AM05 run on monoclinic V₂Nb₂N₅ (space group Cm, No. 8) (remark: doubtful: it includes the strain energy of another functional's geometry) finished: energy of mixing from Nb4N5 and V4N5 in the I4/m structure = 39.53 meV/atom